r²SCAN gives ordered Sn0.4Ge0.6S0.4Te0.6 (space group Cm) (-2.4% uniaxial strain along [010], other dimensions held) a strain energy of 4.700 meV atom⁻¹ and a uniaxial stress (tension positive) of -2.244 GPa.